When Sr (Fm-3m) is calculated with PBE, the K0 is 11 GPa. Measurements on it find a bulk modulus of 11.61 GPa (fcc, 298 K, annealed).

We ran PBE+D3 on Ce3Al (P63/mmc) and found that its spin magnetic moment of Ce is 0.00 μB.